{"formula": "Ga(OH)2(H2O)-PH2 + H2O2 reaction in water (Ga–P bond oxidation, cluster model of GaP)", "case": "2 further explicit waters, etchant at 1 mol/L, multistep oxidation", "xc": "r²SCAN-D4/SMD//B3LYP-D4", "remark": "this method missed its lab check; includes the metal's uptake of water; the metal may hold too few waters", "free energy of the pre-reaction complex with respect to the isolated reactants at 25 °C [kJ/mol]": -14.6, "Gibbs free energy of the first transition state (Ga-O bond formation and 2 H transfers) relative to the separated reactants at 25 °C [kJ/mol]": 22.1, "relative free energy ΔG of IM1 at 25 °C (bond still intact, new ligand other than water at the metal centre, separated reactants taken as zero) [kJ/mol]": -9.4, "ΔG(separated reactants → TS2) at 25 °C with 2 H transfers in TS2 [kJ/mol]": 42.5, "relative Gibbs energy ΔG of INT2 (bond uncleaved, incoming non-water group bound to the metal, 25 °C, separated reactants as zero) [kJ/mol]": 5.0, "Gibbs free energy of TS3 relative to separated reactants, P-O formation with Ga-P and O-O cleavage and H transfer, at 25 °C [kJ/mol]": 29.5}
{"formula": "SiC", "sg": "F-43m", "case": "C-site O at a perfect (undissociated) screw dislocation, Burgers vector 1/2⟨110⟩, line along ⟨110⟩, core structure: glide set, reconstructed with a double period, one defect per 12.3 Å of line", "xc": "HSE06 on r²SCAN geometries", "remark": "not checked against measurements", "most stable charge state at the dislocation core with the Fermi level at mid-gap [e]": 2, "thermodynamically stable defect charge state in bulk, midgap Fermi level [e]": 2, "ε(+2/+1) − E_VBM,bulk at the core [eV]": 1.12, "ε(+1/0) − E_VBM,bulk at the core [eV]": 1.58, "bulk defect level (+2/+1) above E_v [eV]": 1.88, "bulk defect level (+1/0) above E_v [eV]": 2.18}
{"formula": "oxygen interstitial (O_i) in the vicinity of the monolayer MoS2/a-HfO2 interface", "case": "0.0 Å into the monolayer MoS2 from interface 2, bonded to 1 Hf + 1 S at charge 0, bonded to 1 Hf + 1 S at charge -2", "xc": "TASK", "remark": "one site in one model; shallow levels aren't counted; includes a wider rearrangement of the stack", "stable charge state across the band gap of monolayer MoS2 [e]": 0.00}
{"formula": "(0001) face of beta-Si3N4 bearing 6.0 OH and 6.0 NH species per square nanometre", "case": "C atom (bonded to 2 H, C and Ga; one of 3 alike) of intact adsorbed GaEt3, coverage 0.67 per nm²", "xc": "r²SCAN ΔSCF on r²SCAN+rVV10 geometries", "remark": "its lab check passed, but had no case like this; the surface is metastable, as it has a lower form", "C 1s core ionization energy (relative to the vacuum level of the surface with no adsorbate, calibrated using one experimental peak) [eV]": 288.61}
{"formula": "WC", "sg": "P-6m2", "case": "free-standing (0001) nanofilm (thickness 0.71 nm), 5 atomic layers, both faces W-terminated, with 6.8 O atoms/nm² adsorbed in an ordered layer on the top face", "xc": "RPBE on rescaled r²SCAN geometries", "remark": "not checked against measurements", "oxygen adsorption energy ΔE_ads per adatom (referenced to ½ O2, negative if favorable, without zero-point correction) [eV]": -4.24}
{"formula": "(0001) face of ruthenium with 25% of its hcp hollows filled by oxygen in a 2×2 superstructure", "case": "surface Ru atom (bonded to 9 Ru, and to Cl of the adsorbate; 1.2 Å below the adsorbate-free surface's top heavy atom; one of 2 alike) beside intact adsorbed NbCl5, coverage 0.99 per nm²", "xc": "r²SCAN on r²SCAN+rVV10 geometries", "ground-state q_Bader(Ru) [e]": 0.11, "Ru Bader charge (core-hole state, incl. hole charge) [e]": -0.19}
{"formula": "Al7ScN8", "sg": "Cm", "case": "B substituting for N, an ordered alloy, on the 2a site with 4 Al neighbours at a mean 1.94 Å", "xc": "r²SCAN with HSE06 band edges", "remark": "a further charge may be stable", "most positive thermodynamically stable charge state [e]": 6}
{"formula": "diamond (C)", "case": "substitutional Cr impurity, charge 0, spin 1, about Td symmetry, nucleus: C with 4 C at 1.54 to 1.56 Å, 2.96 Å from the atom with the most spin, mean of 12 alike", "xc": "r²SCAN on HSE06 geometries", "Voronoi spin population of the atom [electrons]": -0.001}
{"formula": "activated complex in the gas-phase abstraction reaction of Zn(C2H5)2 with atomic oxygen that yields Zn(CH3CH)(C2H5) and OH", "case": "triplet path", "xc": "ωB97X-D3(BJ)", "imaginary frequency magnitude [cm⁻¹]": 1575, "zinc–oxygen interatomic distance for the additional bond joining the reactants [Å]": 1.82, "MBO of the extra Zn–O bond between the two reactants": 0.86, "carbon–oxygen interatomic distance for the additional bond joining the reactants [Å]": 2.40, "MBO of the extra C–O bond between the two reactants": 0.12, "Hirshfeld group charge Q of the atoms originating from the first reactant [e]": 0.39}
{"formula": "bixbyite In2O3", "sg": "Ia-3", "case": "Na on In's site, charge 0, C2 symmetry, local vibrational mode: the only one, mainly a stretch of O-O", "xc": "DFT (r2SCAN)", "remark": "its lab check passed, but had no case like this", "Δω_harm (¹⁶O → ¹⁸O at the defect O) [cm⁻¹]": -22.6, "harmonic ¹⁶O → ¹⁸O isotope shift for an O atom 1.51 Å from the defect O atom [cm⁻¹]": -22.4}
{"formula": "the reactant complex of the gas-phase protolysis TaH3F2 + H2 → TaH4F + HF", "case": "singlet", "xc": "PBE0-D3(BJ)//ωB97X-D3(BJ)", "remark": "not checked against measurements", "enthalpy minus the summed enthalpies of the isolated reactants, all at 298 K [kJ/mol]": -4.9}
{"formula": "bare W2N(001) crystallizing in the tetragonal β-Mo2N type", "case": "ordered monolayer of the thiol C12H26S (R-SH → RS* + ½ H2, R = dodecyl), 5.46 molecules per nm², 1 per cell", "xc": "rev-vdW-DF2", "number of gauche torsions along the tails, N_g [per cell]": 0, "avg. no. of bonds to substrate [per molecule]": 2, "average adsorbate–substrate bond length d(S–W) [Å]": 2.54}